DFT results

Crystal & Space group & System & Functional & Remark & Result \\
\hline
Si vacancy on the Si-terminated C49-TiSi2(010) surface & - & unreconstructed surface, lowest-energy termination & RPBE & not checked against measurements; this ideal face wouldn't be stable in equilibrium & effective formation energy (stoichiometric bulk reference, 300 °C) 0.32 eV \\
Al2Sc intermetallic & Fd-3m & Sc_i center & r2SCAN & not checked against measurements; its lowest form is Sc on Al's site plus Al interstitial & effective energy of formation of the defect at 300 °C, stoichiometric crystal 4.73 eV; complex binding energy (> 0 is attractive) for Sc on Al's site and Al interstitial 0.81 eV \\
surface vacancy V_Al on L1_2-structured Al3Zr(111) with a mixed Al–Zr top layer & - & unreconstructed surface & r2SCAN & not checked against measurements & effective formation energy (stoichiometric bulk reference, 300 °C) 1.75 eV \\
adsorbed atomic Si on Rh/Si-terminated RhSi(100) (B20 structure) & - & unreconstructed surface, lowest-energy termination & r2SCAN & not checked against measurements & effective formation energy (stoichiometric bulk reference, 300 °C) 1.19 eV \\
Al adatom on Al-terminated L12 Al3Sc(110) & - & unreconstructed surface, lowest-energy termination & RPBE & not checked against measurements & effective formation energy (stoichiometric bulk reference, 300 °C) 0.18 eV \\
Ni5Al3 & Cmmm & Ni-Al divacancy, with the a axis shorter than b & RPBE & the same calculation in r2SCAN missed its lab check on diffusion in compounds & effective energy of formation of the defect at 300 °C, stoichiometric crystal 2.27 eV \\
single ruthenium atom adsorbed on the Al/Ru-terminated (110) face of RuAl in the CsCl structure & - & unreconstructed surface & PBEsol & not checked against measurements; its lowest form is Ru on Al's site plus Al adatom; uses lower magnetic states in which it wasn't relaxed & effective formation energy (stoichiometric bulk reference, 300 °C) 1.24 eV \\
Al vacancy on Al/Ti-terminated L10 TiAl(101) & - & unreconstructed surface & RPBE & not checked against measurements; its lowest form is Ti vacancy plus Ti on Al's site; uses lower magnetic states in which it wasn't relaxed & effective formation energy (stoichiometric bulk reference, 300 °C) 1.36 eV \\
Si surface vacancy on FeB-structured TiSi(100) with Si termination & - & unreconstructed surface, lowest-energy termination & RPBE & not checked against measurements; its lowest form is 2 × Si vacancy plus Si adatom; uses lower magnetic states in which it wasn't relaxed; this ideal face wouldn't be stable in equilibrium & effective formation energy (stoichiometric bulk reference, 300 °C) -0.06 eV \\
PtAl intermetallic & P213 & Pt_i center & RPBE & not checked against measurements & effective energy of formation of the defect at 300 °C, stoichiometric crystal 3.69 eV \\
Al2Ca intermetallic & Fd-3m & Al_Ca-V_Ca pair & RPBE & the same calculation in r2SCAN missed its lab check on diffusion in compounds & effective energy of formation of the defect at 300 °C, stoichiometric crystal 2.53 eV \\
Zr adatom on L12 Zr3Al(100) (Al/Zr-terminated) & - & as-cleaved surface cell kept, top atoms shifted to the lowest minimum found & r2SCAN & not checked against measurements; its lowest form is Zr on Al's site plus Al adatom; may include the magnetism of the slab's underside; uses lower magnetic states in which it wasn't relaxed & effective formation energy (stoichiometric bulk reference, 300 °C) 1.29 eV \\
Al surface vacancy on Os2Al3-structured Ru2Al3(101) with Al termination & - & unreconstructed surface, lowest-energy termination & RPBE & not checked against measurements; this ideal face wouldn't be stable in equilibrium; uses lower magnetic states in which it wasn't relaxed & effective formation energy (stoichiometric bulk reference, 300 °C) 0.80 eV \\
Ni adatom on Al/Ni-terminated D513 Ni2Al3(11-20) & - & unreconstructed surface & RPBE & not checked against measurements; uses lower magnetic states in which it wasn't relaxed; this ideal face wouldn't be stable in equilibrium & effective formation energy (stoichiometric bulk reference, 300 °C) 0.26 eV \\
ScAl intermetallic & Pm-3m & Al_i center & RPBE & not checked against measurements & effective energy of formation of the defect at 300 °C, stoichiometric crystal 2.93 eV \\
the Y vacancy on Al/Y-terminated D019 Al3Y(0001) & - & ideal cut & PBEsol & not checked against measurements; its lowest form is Al vacancy plus Al on Y's site; this ideal face wouldn't be stable in equilibrium & effective formation energy (stoichiometric bulk reference, 300 °C) 1.06 eV \\